DFT results

- tetragonal Cr4Rh4Ir5 (I4/m): r²SCAN average volume of chromium atoms by Bader partitioning 9.5 Å3, average volume of rhodium atoms by Bader partitioning 14.8 Å3, average volume of iridium atoms by Bader partitioning 16.2 Å3
- orthorhombic Er2ReC2 (Pnma): r²SCAN σ_abs/V for a small spherical nanoparticle in water at λ = 400–700 nm 15 μm²/μm³, σ_abs/V for a small spherical nanoparticle in water at λ = 700–1350 nm 6.6 μm²/μm³
- monoclinic Ac2TcO6 (P21/c): r²SCAN average volume per atom 15.9 A^3/atom
- monoclinic Cu2(SeO3)2·H2O (P21/c): r²SCAN nearest-neighbour H–O distance 0.98 Å, nearest-neighbour Se–O distance 1.69 Å, nearest-neighbour Cu–O distance 1.92 Å
- monoclinic K2Na4Ge2O7 (P21): r²SCAN shifted to the HSE06 gap long-wavelength refractive index 1.59, electronic contribution to the dielectric constant 2.54, refractive index at 589 nm 1.61, birefringence Δn at long wavelengths 0.008, birefringence at a wavelength of 589 nm 0.008, V_d 42
- tetragonal WPd5Au4 (P4/mmm): r²SCAN imaginary part of the dielectric constant due to interband transitions at 3 eV 13, imaginary part of the dielectric constant due to interband transitions at 5 eV 6.5
- FePt5 (Cmmm): r²SCAN (remark: metallic, and in good metals electrons carry most of the heat) Wiedemann–Franz estimate of the electron thermal conductivity in PBEsol at room temperature 52 W m-1 K-1, K/μ 2.81, longitudinal wave velocity 4.42 km/s, transverse speed of sound 2.17 km/s, average speed of sound 2.44 km/s, Debye temperature 295 K, minimum lattice thermal conductivity κ_min 0.80 W m-1 K-1
- rhombohedral EuAg4Sb2 (R-3m): r²SCAN σ_abs/V for a small spherical nanoparticle in water at λ = 400–700 nm 12 μm²/μm³, σ_abs/V for a small spherical nanoparticle in water at λ = 700–1350 nm 3.8 μm²/μm³
- orthorhombic Y5Ga2Si2 (Cmce): r²SCAN DOS(E_F) 0.84 per eV per atom
- Ca4RhGa (C2/c): r²SCAN electron occupation of the 4d subshell per rhodium atom 9.0, barycentre of the filled part of the Rh 4d band referenced to the Fermi energy -1.97 eV, electron occupation of the 4s subshell per gallium atom 1.7, barycentre of the filled part of the Ga 4s band referenced to the Fermi energy -5.80 eV, electron occupation of the 4p subshell per gallium atom 3.5, barycentre of the filled part of the Ga 4p band referenced to the Fermi energy -1.10 eV
- monoclinic C12H8Eu2N4O14 (C2/c): r²SCAN+rVV10 electron occupation of the 5d subshell per europium atom 1.2, VBM-referenced center of mass of the occupied Eu 5d partial DOS -4.11 eV, electron occupation of the 4f subshell per europium atom 6.2, VBM-referenced center of mass of the occupied Eu 4f partial DOS -0.95 eV, electron occupation of the 2p subshell per carbon atom 2.2, VBM-referenced center of mass of the occupied C 2p partial DOS -5.64 eV
- triclinic K2NbSi6O15 (P-1): r²SCAN energy separation between the spin-up and spin-down valence band maxima 3.78 eV, energy separation between the spin-up and spin-down conduction band minima 0.48 eV